Co1 Ir2 Pd1 Si8 (Cmmm)
functional: r2SCAN+rVV10
remark: doubtful: it includes the strain energy of another functional's geometry
mixing enthalpy with respect to Cmmm PdCo3Si8 and Cmmm PdIr3Si8: 9.944 meV per atom